Calculated properties

detailed balance with unit sticking on RPBE//rev-vdW-DF2 gives NO adsorbed on Al-terminated Ni2Al3(10-11) (remark: the same calculation in rev-vdW-DF2 missed its lab check on binding energies) a log10(kd/s⁻¹) for desorption at 200 °C of -17.4, a log10(kd/s⁻¹) for desorption at 300 °C of -11.4 and a log10(kd/s⁻¹) for desorption at 400 °C of -7.2. DFT (r2SCAN) gives an O atom (bonded to 3 Ga; 2.89 Å from the defect) at interstitial H (charge -1; as a hydroxyl; nearest metals Ga at 2.4 Å, Ga at 2.6 Å, Zn at 2.6 Å, Ga at 2.7 Å and Zn at 2.9 Å) in amorphous oxide of Ga and Zn in the atomic ratio 5:1 (remark: such values missed their lab check; a learned potential made the glass; metals trap two of the electrons; includes a lasting rearrangement of the glass) a ¹⁷O quadrupolar coupling constant C_Q of 5.68 MHz and a quadrupolar asymmetry parameter ηQ of 0.69. RPBE on r2SCAN geometries gives La diffusing by the vacancy mechanism in Au (Fm3̄m) (substitutional on the Au site, paired with V_Au) (remark: the same calculation in r2SCAN missed its lab check on differences between solutes) an activation energy of diffusion with equilibrium vacancies of 0.30 eV and a diffusion activation energy at constant vacancy concentration of 0.02 eV. PBEsol ΔSCF on r2SCAN+rVV10 geometries predicts that a Ga atom (in C2H6Ga; bonded to 2 C, and to 2 O of the surface) of the adsorbed product of the step O-H* + GaMe3 → O-GaMe2* + CH4 on hydroxylated hexagonal (wurtzite) ZnO(101̄0) with terminal OH at 3.0, bridging OH at 3.0 and H₂O at 3.0 per nm² (at a coverage of 0.75/nm²) (remark: not checked against measurements; the product may have lower forms) has a Ga 2p3/2 binding energy shift relative to Ga bonded to 3 C in gas-phase trimethylgallium of -1.51 eV.